GaAl3O6 [Pm], neutral Ga interstitial, 30-atom cell
functional: DFT (PBEsol)
largest shift of a host atom: 1.486 Å

SnSi₄Ge₅ [I4̄m2], neutral Siᵢ center, calculated in a cell of 30 atoms
functional: DFT (PBEsol)
largest shift of a host atom: 0.166 Å